First-principles data

Hf3ZrO8 (Amm2), +1.12% shear strain between [010] and [100]
functional: DFT (PBEsol)
remark: doubtful
hole conductivity effective mass (directional harmonic mean): 1.213 m_e

orthorhombic MgCdSSe (Pmm2, no. 25)
functional: DFT (PBEsol)
hole conductivity effective mass (directional harmonic mean): 0.391 m_e

tetragonal SiGe (I-4m2, no. 119)
functional: GLLB-SC
hole conductivity effective mass (directional harmonic mean): 0.163 m_e

tetragonal ZnCdTe2 (P-4m2, no. 115)
functional: DFT (PBE)
hole conductivity effective mass (directional harmonic mean): 0.136 m_e